DFT results

Q: What does DFT-PBEsol give for Cu_Al substitution at the Σ5 (310)[001] STGB in Cu3Au-type Al3Sc (areal solute density 0.95 atoms/nm²) (remark: not checked against measurements)?
A: The segregation energy at the most favourable site relative to the corresponding bulk Al3Sc site, negative if bound is -0.65 eV.